Simulation summary

crystal & symmetry & method & computed bandgap [eV] \\
\hline
PuIn & P4/mmm & HISS & 0.0 \\
Nb4Rh & R-3m & HISS & 0.0 \\